Calculations on B<sub>3</sub>Al<sub>2</sub>Sb<sub>5</sub> (C2) with DFT-PBE yield a hole effective mass (harmonic mean over directions) of 0.177 m_e. Calculations on In3BN4 (P3m1) with SCAN yield a hole effective mass (harmonic mean over directions) of 0.167 m_e. Calculations on GeZr2O6 (C222) (on the lattice of GeTi2O6) with DFT-r2SCAN (remark: doubtful) yield a hole effective mass (harmonic mean over directions) of 3.374 m_e. Calculations on Sn<sub>3</sub>S<sub>5</sub>Se (P3m1) with PBE+D3(BJ) yield a hole effective mass (harmonic mean over directions) of 0.550 m_e. With DFT-r2SCAN, we obtain for CaVAsO<sub>6</sub> (Cm) ((001) biaxial strain, ε = -1%) (remark: doubtful) a hole effective mass (harmonic mean over directions) of 6.076 m_e. Calculations on MgCr2O4 (Cmc21) (+1% uniaxial strain along [001]) with vdW-DF-C09 (remark: doubtful) yield a hole effective mass (harmonic mean over directions) of 6.223 m_e. With DFT-r2SCAN, we obtain for elpasolite Cs<sub>2</sub>LiYCl<sub>6</sub> (-1% uniaxial strain parallel to [110]) (remark: doubtful) a hole effective mass (harmonic mean over directions) of 1.603 m_e. With DFT-PBE, we obtain for AsAlO<sub>3</sub> (R3m) a hole effective mass (harmonic mean over directions) of 1.446 m_e, an arithmetic mean of the Voigt and Reuss shear moduli of 43.80 GPa, a Young's modulus (Voigt–Reuss–Hill average) of 115.0 GPa, a stiffness matrix element C11 of 247.5 GPa and a stiffness matrix element C12 of 106.8 GPa. Calculations on a two-dimensional (2D) nanosheet of BiSbTe<sub>3</sub> with DFT-PBE yield a hole effective mass (harmonic mean over directions) of 0.525 m_e. Calculations on Sr2HfTiO6 (P4/mmm) with DFT-PBE (remark: doubtful) yield a hole effective mass (harmonic mean over directions) of 1.278 m_e. Calculations on Ge2SeTe (R-3m) with DFT-PBE (remark: doubtful: the gap is so narrow that the bands may be inverted) yield a hole effective mass (harmonic mean over directions) of 0.039 m_e. Calculations on ordered Ga<sub>0.5</sub>Al<sub>0.5</sub>N (P3m1) ((0001) biaxial strain, ε = +2%) with DFT-PBE yield a hole effective mass (harmonic mean over directions) of 0.760 m_e, an energy difference ΔE with respect to the unstrained lattice of 11.14 meV atom⁻¹ and a direction-averaged in-plane stress σ<sub>ip</sub> (positive for tension) of 7.831 GPa. With DFT (LDA), we obtain for a two-dimensional (2D) nanosheet of ordered GeS<sub>0.25</sub>Se<sub>0.25</sub>Te<sub>0.5</sub> (isotropic in-plane strain of +3%) a hole effective mass (harmonic mean over directions) of 0.180 m_e, an energy difference ΔE with respect to the unstrained lattice of 15.56 meV atom⁻¹ and a mean normal membrane stress (tension positive) of 3.816 N/m. With DFT-r2SCAN, we obtain for In<sub>4</sub>AlBN<sub>6</sub> (P3m1) a hole effective mass (harmonic mean over directions) of 0.306 m_e. With PW91, we obtain for CuAu-ordered Ga2AsP (P-4m2) (-1.5% biaxial strain in the (001) plane) a hole effective mass (harmonic mean over directions) of 0.126 m_e, an energy difference ΔE with respect to the unstrained lattice of 3.922 meV atom⁻¹ and a direction-averaged in-plane stress σ<sub>ip</sub> (positive for tension) of -1.916 GPa. With DFT-PBEsol, we obtain for ordered ZnS<sub>0.5</sub>Se<sub>0.5</sub> (P3m1) (-1.5% uniaxial strain parallel to [11-20]) a hole effective mass (harmonic mean over directions) of 0.359 m_e, an energy difference ΔE with respect to the unstrained lattice of 1.360 meV atom⁻¹ and a uniaxial stress σ (positive in tension) of -1.306 GPa. With rev-vdW-DF2, we obtain for 2H-MoTe<sub>2</sub> (P6<sub>3</sub>/mmc) ((0001) biaxial strain, ε = +1.5%) a hole effective mass (harmonic mean over directions) of 1.296 m_e, an energy difference ΔE with respect to the unstrained lattice of 5.025 meV atom⁻¹ and a direction-averaged in-plane stress σ<sub>ip</sub> (positive for tension) of 2.147 GPa. With PBE+D3(BJ), we obtain for Janus SnSSe (P3m1) a hole effective mass (harmonic mean over directions) of 0.691 m_e, an arithmetic mean of the Voigt and Reuss shear moduli of 21.67 GPa, a Young's modulus (Voigt–Reuss–Hill average) of 54.03 GPa, a stiffness matrix element C11 of 114.5 GPa and a stiffness matrix element C12 of 30.95 GPa. Calculations on K<sub>6</sub>ZnS<sub>4</sub> (P6<sub>3</sub>mc) with DFT-PBEsol (remark: doubtful) yield a hole effective mass (harmonic mean over directions) of 1.372 m_e. With DFT-PBE, we obtain for ordered Ge<sub>1.5</sub>Si<sub>1.5</sub>N<sub>4</sub> (Cc) ((010) biaxial strain, ε = +3%) (remark: doubtful) a hole effective mass (harmonic mean over directions) of 1.644 m_e. With GLLB-SC, we obtain for ordered In<sub>0.5</sub>Ga<sub>0.5</sub>S<sub>0.5</sub>Se<sub>0.5</sub> (P3m1) ((0001) biaxial strain, ε = -3%) a hole effective mass (harmonic mean over directions) of 0.478 m_e. With DFT-PBEsol, we obtain for petedunnite (CaZnSi<sub>2</sub>O<sub>6</sub>) (C2/c) ([100], [010] shear strain component = +2.25%) a hole effective mass (harmonic mean over directions) of 2.509 m_e, an energy difference ΔE with respect to the unstrained lattice of 0.908 meV atom⁻¹ and a shearing stress (τ) of 1.159 GPa. With DFT-r2SCAN, we obtain for CdSn<sub>5</sub>O<sub>6</sub> (Cmm2) (remark: doubtful: the gap is so narrow that the bands may be inverted) a hole effective mass (harmonic mean over directions) of 0.792 m_e. With DFT-PBEsol, we obtain for ordered Sc<sub>0.6</sub>In<sub>0.4</sub>N (R-3m) ((0001) biaxial strain, ε = +1.5%) a hole effective mass (harmonic mean over directions) of 0.573 m_e, an energy difference ΔE with respect to the unstrained lattice of 6.987 meV atom⁻¹ and a direction-averaged in-plane stress σ<sub>ip</sub> (positive for tension) of 6.408 GPa. With DFT-PBEsol, we obtain for Mg<sub>2</sub>TiSiO<sub>6</sub> (R3) a hole effective mass (harmonic mean over directions) of 1.645 m_e. With GFN1-xTB (tight binding), we obtain for w-BN (P63mc) (+1.6% biaxial strain in the (11-20) plane) a hole effective mass (harmonic mean over directions) of 0.990 m_e, an energy difference ΔE with respect to the unstrained lattice of 9.260 meV atom⁻¹ and a direction-averaged in-plane stress σ<sub>ip</sub> (positive for tension) of 15.29 GPa. With DFT-r2SCAN, we obtain for ordered Sr<sub>0.5</sub>Ca<sub>0.5</sub>SnO<sub>3</sub> (Fm-3m) (remark: doubtful) a hole effective mass (harmonic mean over directions) of 1.034 m_e. With DFT-PBE, we obtain for Sr<sub>2</sub>PbTi<sub>3</sub>O<sub>9</sub> (P4/mmm) (at 8 gigapascals) (remark: doubtful) a hole effective mass (harmonic mean over directions) of 1.429 m_e. With DFT-PBE, we obtain for La<sub>4</sub>N<sub>3</sub>F<sub>3</sub> (P2/m) a hole effective mass (harmonic mean over directions) of 1.606 m_e. With r2SCAN+D3(BJ), we obtain for HfSnS<sub>2</sub>Se<sub>2</sub> (P3m1) a hole effective mass (harmonic mean over directions) of 0.346 m_e. With optB86b-vdW, we obtain for HfGeO4 (I41md) a hole effective mass (harmonic mean over directions) of 1.780 m_e. Calculations on Li<sub>2</sub>TeO<sub>4</sub> (Cmcm) with r2SCAN+D3(BJ) (remark: doubtful) yield a hole effective mass (harmonic mean over directions) of 2.492 m_e.